Compound	Case	Functional	Remark	Minimum segregation energy over all sites, relative to the most stable bulk Ir site (negative if bound) [eV]
Ta at the Σ9 (221)[1-10] symmetric tilt grain boundary in fcc Ir	1.13 solute atoms per nm²	RPBE	the same calculation in r2SCAN missed its lab check	-0.24